{"compound": "Pd3Pt5Se8", "space_group": "P-4", "system": "temperature: 300, grain: 50, mass of: Pt, mass: 106.4", "method": "Boltzmann equation in r²SCAN, with Pt's mass set to 106.4", "average lattice thermal conductivity at 300 K (BTE, r2SCAN) with the atomic mass of one element changed [W/m-K]": 12.82, "lattice thermal conductivity along the most conductive direction at 300 K (BTE, r2SCAN, atomic mass of one element changed) [W/m-K]": 13.67, "lattice thermal conductivity along the least conductive direction at 300 K (BTE, r2SCAN, one element's atomic mass modified) [W/m-K]": 11.13, "lattice thermal conductivity anisotropy κ_max/κ_min at 300 K with one element's mass changed (BTE, r2SCAN)": 1.23, "r2SCAN BTE isotope-pure κ_ph at T = 300 K, averaged over directions, with one element assigned a different mass [W/m-K]": 13.07, "average phonon linewidth-to-frequency ratio at 300 K from the r2SCAN Boltzmann transport equation with the mass of one element modified [%]": 0.47}
{"compound": "CsRbCdSnTe4", "space_group": "Fdd2", "system": "temperature: 300, mass of: Rb, mass: 132.9", "method": "Boltzmann equation in r²SCAN+rVV10, with Rb's mass set to 132.9", "average lattice thermal conductivity at 300 K (BTE, r2SCAN) with the atomic mass of one element changed [W/m-K]": 0.25, "lattice thermal conductivity along the most conductive direction at 300 K (BTE, r2SCAN, atomic mass of one element changed) [W/m-K]": 0.37, "lattice thermal conductivity along the least conductive direction at 300 K (BTE, r2SCAN, one element's atomic mass modified) [W/m-K]": 0.19, "lattice thermal conductivity anisotropy κ_max/κ_min at 300 K with one element's mass changed (BTE, r2SCAN)": 1.98, "r2SCAN BTE isotope-pure κ_ph at T = 300 K, averaged over directions, with one element assigned a different mass [W/m-K]": 0.25, "average phonon linewidth-to-frequency ratio at 300 K from the r2SCAN Boltzmann transport equation with the mass of one element modified [%]": 5.75}
{"compound": "rhombohedral tungsten(IV) sulfide", "system": "temperature: 300, mass of: W, mass: 96.0", "method": "Boltzmann equation in r²SCAN+D4, with W's mass set to 96", "average lattice thermal conductivity at 300 K (BTE, r2SCAN) with the atomic mass of one element changed [W/m-K]": 90.77, "r2SCAN BTE isotope-pure κ_ph at T = 300 K, averaged over directions, with one element assigned a different mass [W/m-K]": 94.98, "average phonon linewidth-to-frequency ratio at 300 K from the r2SCAN Boltzmann transport equation with the mass of one element modified [%]": 0.18, "off-diagonal share of the phonon thermal conductivity at 300 K from r2SCAN Boltzmann transport with one atomic species assigned a different mass [%]": 0.02, "Γ_4ph/Γ_total of heat-carrying phonons at 300 K (r2SCAN, BTE, mass of one element changed) [%]": 2.3, "mean free path Λ_50 at which the normalized cumulative κ_lat reaches 0.5 (r²SCAN BTE, one element's mass modified, T = 300 K) [nm]": 202.9}
{"compound": "ZnHfN2", "space_group": "P3m1", "system": "temperature: 300, grain: 20, mass of: Hf, mass: 91.2", "method": "Boltzmann equation in r²SCAN, with Hf's mass set to 91.2", "average lattice thermal conductivity at 300 K (BTE, r2SCAN) with the atomic mass of one element changed [W/m-K]": 9.26, "lattice thermal conductivity along the most conductive direction at 300 K (BTE, r2SCAN, atomic mass of one element changed) [W/m-K]": 10.01, "lattice thermal conductivity along the least conductive direction at 300 K (BTE, r2SCAN, one element's atomic mass modified) [W/m-K]": 7.76, "lattice thermal conductivity anisotropy κ_max/κ_min at 300 K with one element's mass changed (BTE, r2SCAN)": 1.29, "r2SCAN BTE isotope-pure κ_ph at T = 300 K, averaged over directions, with one element assigned a different mass [W/m-K]": 9.39, "average phonon linewidth-to-frequency ratio at 300 K from the r2SCAN Boltzmann transport equation with the mass of one element modified [%]": 3.36}
{"compound": "HgCdTe2", "space_group": "I-42d", "system": "temperature: 300, mass of: Hg, mass: 112.4", "method": "Boltzmann equation in r²SCAN+rVV10, with Hg's mass set to 112.4", "average lattice thermal conductivity at 300 K (BTE, r2SCAN) with the atomic mass of one element changed [W/m-K]": 0.99, "lattice thermal conductivity along the most conductive direction at 300 K (BTE, r2SCAN, atomic mass of one element changed) [W/m-K]": 1.03, "lattice thermal conductivity along the least conductive direction at 300 K (BTE, r2SCAN, one element's atomic mass modified) [W/m-K]": 0.97, "lattice thermal conductivity anisotropy κ_max/κ_min at 300 K with one element's mass changed (BTE, r2SCAN)": 1.06, "r2SCAN BTE isotope-pure κ_ph at T = 300 K, averaged over directions, with one element assigned a different mass [W/m-K]": 0.99, "average phonon linewidth-to-frequency ratio at 300 K from the r2SCAN Boltzmann transport equation with the mass of one element modified [%]": 6.50}
{"compound": "YMgO2F", "space_group": "R3m", "system": "temperature: 300, mass of: Mg, mass: 89.0", "method": "Boltzmann equation in r²SCAN, with Mg's mass set to 89", "average lattice thermal conductivity at 300 K (BTE, r2SCAN) with the atomic mass of one element changed [W/m-K]": 14.22, "lattice thermal conductivity along the most conductive direction at 300 K (BTE, r2SCAN, atomic mass of one element changed) [W/m-K]": 14.25, "lattice thermal conductivity along the least conductive direction at 300 K (BTE, r2SCAN, one element's atomic mass modified) [W/m-K]": 14.20, "lattice thermal conductivity anisotropy κ_max/κ_min at 300 K with one element's mass changed (BTE, r2SCAN)": 1.00, "r2SCAN BTE isotope-pure κ_ph at T = 300 K, averaged over directions, with one element assigned a different mass [W/m-K]": 14.50, "average phonon linewidth-to-frequency ratio at 300 K from the r2SCAN Boltzmann transport equation with the mass of one element modified [%]": 1.90}
{"compound": "AcAlO3", "space_group": "Pm-3m", "system": "temperature: 300, mass of: Ac, mass: 27.0", "method": "Boltzmann equation in r²SCAN, with Ac's mass set to 27", "average lattice thermal conductivity at 300 K (BTE, r2SCAN) with the atomic mass of one element changed [W/m-K]": 26.23, "lattice thermal conductivity along the most conductive direction at 300 K (BTE, r2SCAN, atomic mass of one element changed) [W/m-K]": 26.23, "lattice thermal conductivity along the least conductive direction at 300 K (BTE, r2SCAN, one element's atomic mass modified) [W/m-K]": 26.23, "lattice thermal conductivity anisotropy κ_max/κ_min at 300 K with one element's mass changed (BTE, r2SCAN)": 1.00, "r2SCAN BTE isotope-pure κ_ph at T = 300 K, averaged over directions, with one element assigned a different mass [W/m-K]": 26.28, "average phonon linewidth-to-frequency ratio at 300 K from the r2SCAN Boltzmann transport equation with the mass of one element modified [%]": 1.10}
{"compound": "CsVN2", "space_group": "Fd-3m", "system": "temperature: 300, mass of: Cs, mass: 265.8", "method": "Boltzmann equation in r²SCAN, with Cs's mass set to 265.8", "average lattice thermal conductivity at 300 K (BTE, r2SCAN) with the atomic mass of one element changed [W/m-K]": 8.29, "lattice thermal conductivity along the most conductive direction at 300 K (BTE, r2SCAN, atomic mass of one element changed) [W/m-K]": 8.29, "lattice thermal conductivity along the least conductive direction at 300 K (BTE, r2SCAN, one element's atomic mass modified) [W/m-K]": 8.29, "lattice thermal conductivity anisotropy κ_max/κ_min at 300 K with one element's mass changed (BTE, r2SCAN)": 1.00, "r2SCAN BTE isotope-pure κ_ph at T = 300 K, averaged over directions, with one element assigned a different mass [W/m-K]": 8.29, "average phonon linewidth-to-frequency ratio at 300 K from the r2SCAN Boltzmann transport equation with the mass of one element modified [%]": 2.43}
{"compound": "phenacite (beryllium orthosilicate)", "system": "temperature: 300, mass of: Si, mass: 178.5", "method": "Boltzmann equation in r²SCAN, with Si's mass set to 178.5", "average lattice thermal conductivity at 300 K (BTE, r2SCAN) with the atomic mass of one element changed [W/m-K]": 44.66, "lattice thermal conductivity along the most conductive direction at 300 K (BTE, r2SCAN, atomic mass of one element changed) [W/m-K]": 53.84, "lattice thermal conductivity along the least conductive direction at 300 K (BTE, r2SCAN, one element's atomic mass modified) [W/m-K]": 40.07, "lattice thermal conductivity anisotropy κ_max/κ_min at 300 K with one element's mass changed (BTE, r2SCAN)": 1.34, "r2SCAN BTE isotope-pure κ_ph at T = 300 K, averaged over directions, with one element assigned a different mass [W/m-K]": 46.90, "average phonon linewidth-to-frequency ratio at 300 K from the r2SCAN Boltzmann transport equation with the mass of one element modified [%]": 0.38}
{"compound": "chalcopyrite cadmium tin diarsenide", "system": "temperature: 300, mass of: As, mass: 16.0", "method": "Boltzmann equation in r²SCAN, with As's mass set to 16", "remark": "without scattering by electrons", "average lattice thermal conductivity at 300 K (BTE, r2SCAN) with the atomic mass of one element changed [W/m-K]": 11.12, "lattice thermal conductivity along the most conductive direction at 300 K (BTE, r2SCAN, atomic mass of one element changed) [W/m-K]": 11.14, "lattice thermal conductivity along the least conductive direction at 300 K (BTE, r2SCAN, one element's atomic mass modified) [W/m-K]": 11.11, "lattice thermal conductivity anisotropy κ_max/κ_min at 300 K with one element's mass changed (BTE, r2SCAN)": 1.00, "r2SCAN BTE isotope-pure κ_ph at T = 300 K, averaged over directions, with one element assigned a different mass [W/m-K]": 11.60, "κ_L along a at 300 K (BTE, r2SCAN, one element's mass modified) [W/m-K]": 11.11}
{"compound": "K2NiH4", "space_group": "I4/mmm", "system": "temperature: 300, mass of: H, mass: 19.0", "method": "Boltzmann equation in r²SCAN, with H's mass set to 19", "average lattice thermal conductivity at 300 K (BTE, r2SCAN) with the atomic mass of one element changed [W/m-K]": 1.49, "lattice thermal conductivity along the most conductive direction at 300 K (BTE, r2SCAN, atomic mass of one element changed) [W/m-K]": 1.51, "lattice thermal conductivity along the least conductive direction at 300 K (BTE, r2SCAN, one element's atomic mass modified) [W/m-K]": 1.44, "lattice thermal conductivity anisotropy κ_max/κ_min at 300 K with one element's mass changed (BTE, r2SCAN)": 1.05, "r2SCAN BTE isotope-pure κ_ph at T = 300 K, averaged over directions, with one element assigned a different mass [W/m-K]": 1.49, "average phonon linewidth-to-frequency ratio at 300 K from the r2SCAN Boltzmann transport equation with the mass of one element modified [%]": 6.30}
{"compound": "TaCoSi", "space_group": "F-43m", "system": "temperature: 300, mass of: Co, mass: 28.0", "method": "Boltzmann equation in r²SCAN, with Co's mass set to 28", "average lattice thermal conductivity at 300 K (BTE, r2SCAN) with the atomic mass of one element changed [W/m-K]": 63.25, "lattice thermal conductivity along the most conductive direction at 300 K (BTE, r2SCAN, atomic mass of one element changed) [W/m-K]": 63.25, "lattice thermal conductivity along the least conductive direction at 300 K (BTE, r2SCAN, one element's atomic mass modified) [W/m-K]": 63.25, "lattice thermal conductivity anisotropy κ_max/κ_min at 300 K with one element's mass changed (BTE, r2SCAN)": 1.00, "r2SCAN BTE isotope-pure κ_ph at T = 300 K, averaged over directions, with one element assigned a different mass [W/m-K]": 64.13, "average phonon linewidth-to-frequency ratio at 300 K from the r2SCAN Boltzmann transport equation with the mass of one element modified [%]": 0.25}
{"compound": "ZnGa2GeN4", "space_group": "P-42m", "system": "temperature: 300, grain: 20, mass of: Ga, mass: 27.0", "method": "Boltzmann equation in r²SCAN, with Ga's mass set to 27", "average lattice thermal conductivity at 300 K (BTE, r2SCAN) with the atomic mass of one element changed [W/m-K]": 79.44, "lattice thermal conductivity along the most conductive direction at 300 K (BTE, r2SCAN, atomic mass of one element changed) [W/m-K]": 82.75, "lattice thermal conductivity along the least conductive direction at 300 K (BTE, r2SCAN, one element's atomic mass modified) [W/m-K]": 72.83, "lattice thermal conductivity anisotropy κ_max/κ_min at 300 K with one element's mass changed (BTE, r2SCAN)": 1.14, "r2SCAN BTE isotope-pure κ_ph at T = 300 K, averaged over directions, with one element assigned a different mass [W/m-K]": 91.78, "average phonon linewidth-to-frequency ratio at 300 K from the r2SCAN Boltzmann transport equation with the mass of one element modified [%]": 0.44}
{"compound": "PdAsP", "space_group": "Cc", "system": "temperature: 300, mass of: P, mass: 74.9", "method": "Boltzmann equation in r²SCAN, with P's mass set to 74.9", "average lattice thermal conductivity at 300 K (BTE, r2SCAN) with the atomic mass of one element changed [W/m-K]": 25.34, "lattice thermal conductivity along the most conductive direction at 300 K (BTE, r2SCAN, atomic mass of one element changed) [W/m-K]": 33.05, "lattice thermal conductivity along the least conductive direction at 300 K (BTE, r2SCAN, one element's atomic mass modified) [W/m-K]": 13.58, "lattice thermal conductivity anisotropy κ_max/κ_min at 300 K with one element's mass changed (BTE, r2SCAN)": 2.43, "r2SCAN BTE isotope-pure κ_ph at T = 300 K, averaged over directions, with one element assigned a different mass [W/m-K]": 26.00, "average phonon linewidth-to-frequency ratio at 300 K from the r2SCAN Boltzmann transport equation with the mass of one element modified [%]": 0.30}
{"compound": "sulvanite-type copper vanadium telluride", "space_group": "P-43m", "system": "temperature: 300, mass of: V, mass: 180.9", "method": "Boltzmann equation in r²SCAN, with V's mass set to 180.9", "average lattice thermal conductivity at 300 K (BTE, r2SCAN) with the atomic mass of one element changed [W/m-K]": 5.80, "lattice thermal conductivity along the most conductive direction at 300 K (BTE, r2SCAN, atomic mass of one element changed) [W/m-K]": 5.80, "lattice thermal conductivity along the least conductive direction at 300 K (BTE, r2SCAN, one element's atomic mass modified) [W/m-K]": 5.80, "lattice thermal conductivity anisotropy κ_max/κ_min at 300 K with one element's mass changed (BTE, r2SCAN)": 1.00, "r2SCAN BTE isotope-pure κ_ph at T = 300 K, averaged over directions, with one element assigned a different mass [W/m-K]": 5.87, "average phonon linewidth-to-frequency ratio at 300 K from the r2SCAN Boltzmann transport equation with the mass of one element modified [%]": 1.09}
{"compound": "InP2N4", "space_group": "P-62m", "system": "temperature: 300, mass of: In, mass: 24.3", "method": "Boltzmann equation in r²SCAN, with In's mass set to 24.3", "average lattice thermal conductivity at 300 K (BTE, r2SCAN) with the atomic mass of one element changed [W/m-K]": 45.45, "lattice thermal conductivity along the most conductive direction at 300 K (BTE, r2SCAN, atomic mass of one element changed) [W/m-K]": 58.71, "lattice thermal conductivity along the least conductive direction at 300 K (BTE, r2SCAN, one element's atomic mass modified) [W/m-K]": 18.92, "lattice thermal conductivity anisotropy κ_max/κ_min at 300 K with one element's mass changed (BTE, r2SCAN)": 3.10, "r2SCAN BTE isotope-pure κ_ph at T = 300 K, averaged over directions, with one element assigned a different mass [W/m-K]": 45.56, "average phonon linewidth-to-frequency ratio at 300 K from the r2SCAN Boltzmann transport equation with the mass of one element modified [%]": 0.59}
{"compound": "In4AsP3", "space_group": "P-43m", "system": "temperature: 300, mass of: As, mass: 31.0", "method": "Boltzmann equation in r²SCAN+rVV10, with As's mass set to 31", "average lattice thermal conductivity at 300 K (BTE, r2SCAN) with the atomic mass of one element changed [W/m-K]": 50.00, "lattice thermal conductivity along the most conductive direction at 300 K (BTE, r2SCAN, atomic mass of one element changed) [W/m-K]": 50.00, "lattice thermal conductivity along the least conductive direction at 300 K (BTE, r2SCAN, one element's atomic mass modified) [W/m-K]": 50.00, "lattice thermal conductivity anisotropy κ_max/κ_min at 300 K with one element's mass changed (BTE, r2SCAN)": 1.00, "r2SCAN BTE isotope-pure κ_ph at T = 300 K, averaged over directions, with one element assigned a different mass [W/m-K]": 50.33, "average phonon linewidth-to-frequency ratio at 300 K from the r2SCAN Boltzmann transport equation with the mass of one element modified [%]": 0.30}
{"compound": "CuAu-ordered InAlAs2", "space_group": "P-4m2", "system": "temperature: 300, mass of: In, mass: 27.0", "method": "Boltzmann equation in r²SCAN+rVV10, with In's mass set to 27", "average lattice thermal conductivity at 300 K (BTE, r2SCAN) with the atomic mass of one element changed [W/m-K]": 46.48, "lattice thermal conductivity along the most conductive direction at 300 K (BTE, r2SCAN, atomic mass of one element changed) [W/m-K]": 48.24, "lattice thermal conductivity along the least conductive direction at 300 K (BTE, r2SCAN, one element's atomic mass modified) [W/m-K]": 42.96, "lattice thermal conductivity anisotropy κ_max/κ_min at 300 K with one element's mass changed (BTE, r2SCAN)": 1.12, "r2SCAN BTE isotope-pure κ_ph at T = 300 K, averaged over directions, with one element assigned a different mass [W/m-K]": 46.50, "average phonon linewidth-to-frequency ratio at 300 K from the r2SCAN Boltzmann transport equation with the mass of one element modified [%]": 0.34}
{"compound": "RbPaO3", "space_group": "Pm-3m", "system": "temperature: 300, mass of: Rb, mass: 23.0", "method": "Boltzmann equation in r²SCAN, with Rb's mass set to 23", "average lattice thermal conductivity at 300 K (BTE, r2SCAN) with the atomic mass of one element changed [W/m-K]": 9.79, "lattice thermal conductivity along the most conductive direction at 300 K (BTE, r2SCAN, atomic mass of one element changed) [W/m-K]": 9.79, "lattice thermal conductivity along the least conductive direction at 300 K (BTE, r2SCAN, one element's atomic mass modified) [W/m-K]": 9.79, "lattice thermal conductivity anisotropy κ_max/κ_min at 300 K with one element's mass changed (BTE, r2SCAN)": 1.00, "r2SCAN BTE isotope-pure κ_ph at T = 300 K, averaged over directions, with one element assigned a different mass [W/m-K]": 9.81, "average phonon linewidth-to-frequency ratio at 300 K from the r2SCAN Boltzmann transport equation with the mass of one element modified [%]": 1.56}
{"compound": "La3AgIn2Se8", "space_group": "I-42d", "system": "temperature: 300, mass of: Ag, mass: 23.0", "method": "Boltzmann equation in r²SCAN, with Ag's mass set to 23", "average lattice thermal conductivity at 300 K (BTE, r2SCAN) with the atomic mass of one element changed [W/m-K]": 0.45, "lattice thermal conductivity along the most conductive direction at 300 K (BTE, r2SCAN, atomic mass of one element changed) [W/m-K]": 0.48, "lattice thermal conductivity along the least conductive direction at 300 K (BTE, r2SCAN, one element's atomic mass modified) [W/m-K]": 0.43, "lattice thermal conductivity anisotropy κ_max/κ_min at 300 K with one element's mass changed (BTE, r2SCAN)": 1.12, "r2SCAN BTE isotope-pure κ_ph at T = 300 K, averaged over directions, with one element assigned a different mass [W/m-K]": 0.45, "average phonon linewidth-to-frequency ratio at 300 K from the r2SCAN Boltzmann transport equation with the mass of one element modified [%]": 5.72}
{"compound": "Ta9Co8CuGa2Ge7", "space_group": "I-4m2", "system": "temperature: 300, mass of: Ta, mass: 65.0", "method": "Boltzmann equation in r²SCAN, with Ta's mass set to 65", "average lattice thermal conductivity at 300 K (BTE, r2SCAN) with the atomic mass of one element changed [W/m-K]": 23.07, "r2SCAN BTE isotope-pure κ_ph at T = 300 K, averaged over directions, with one element assigned a different mass [W/m-K]": 24.63, "average phonon linewidth-to-frequency ratio at 300 K from the r2SCAN Boltzmann transport equation with the mass of one element modified [%]": 0.37, "Γ_4ph/Γ_total of heat-carrying phonons at 300 K (r2SCAN, BTE, mass of one element changed) [%]": 3.2, "mean free path Λ_50 at which the normalized cumulative κ_lat reaches 0.5 (r²SCAN BTE, one element's mass modified, T = 300 K) [nm]": 50.5}
{"compound": "InGaSe2", "space_group": "P-6m2", "system": "temperature: 300, mass of: Ga, mass: 114.8", "method": "Boltzmann equation in r²SCAN+rVV10, with Ga's mass set to 114.8", "average lattice thermal conductivity at 300 K (BTE, r2SCAN) with the atomic mass of one element changed [W/m-K]": 8.97, "lattice thermal conductivity along the most conductive direction at 300 K (BTE, r2SCAN, atomic mass of one element changed) [W/m-K]": 12.99, "lattice thermal conductivity along the least conductive direction at 300 K (BTE, r2SCAN, one element's atomic mass modified) [W/m-K]": 0.94, "lattice thermal conductivity anisotropy κ_max/κ_min at 300 K with one element's mass changed (BTE, r2SCAN)": 13.81, "r2SCAN BTE isotope-pure κ_ph at T = 300 K, averaged over directions, with one element assigned a different mass [W/m-K]": 9.27, "average phonon linewidth-to-frequency ratio at 300 K from the r2SCAN Boltzmann transport equation with the mass of one element modified [%]": 0.79}
{"compound": "scandium tellurate (Sc2TeO6)", "space_group": "P4_2/mnm", "system": "temperature: 300, mass of: Te, mass: 183.8", "method": "Boltzmann equation in r²SCAN, with Te's mass set to 183.8", "average lattice thermal conductivity at 300 K (BTE, r2SCAN) with the atomic mass of one element changed [W/m-K]": 17.51, "lattice thermal conductivity along the most conductive direction at 300 K (BTE, r2SCAN, atomic mass of one element changed) [W/m-K]": 17.63, "lattice thermal conductivity along the least conductive direction at 300 K (BTE, r2SCAN, one element's atomic mass modified) [W/m-K]": 17.44, "lattice thermal conductivity anisotropy κ_max/κ_min at 300 K with one element's mass changed (BTE, r2SCAN)": 1.01, "r2SCAN BTE isotope-pure κ_ph at T = 300 K, averaged over directions, with one element assigned a different mass [W/m-K]": 17.82, "average phonon linewidth-to-frequency ratio at 300 K from the r2SCAN Boltzmann transport equation with the mass of one element modified [%]": 1.20}
{"compound": "scandium orthotantalate (ScTaO4)", "space_group": "I-4m2", "system": "temperature: 300, mass of: Ta, mass: 121.8", "method": "Boltzmann equation in r²SCAN, with Ta's mass set to 121.8", "average lattice thermal conductivity at 300 K (BTE, r2SCAN) with the atomic mass of one element changed [W/m-K]": 12.57, "lattice thermal conductivity along the most conductive direction at 300 K (BTE, r2SCAN, atomic mass of one element changed) [W/m-K]": 16.29, "lattice thermal conductivity along the least conductive direction at 300 K (BTE, r2SCAN, one element's atomic mass modified) [W/m-K]": 5.14, "lattice thermal conductivity anisotropy κ_max/κ_min at 300 K with one element's mass changed (BTE, r2SCAN)": 3.17, "r2SCAN BTE isotope-pure κ_ph at T = 300 K, averaged over directions, with one element assigned a different mass [W/m-K]": 12.58, "average phonon linewidth-to-frequency ratio at 300 K from the r2SCAN Boltzmann transport equation with the mass of one element modified [%]": 1.92}